DFT-PBEsol run on Ti (P6/mmm) finished: calculated band-gap energy = 0.00 eV; vs expt.: Ti (hexagonal): band gap 0 eV (a metal, no gap)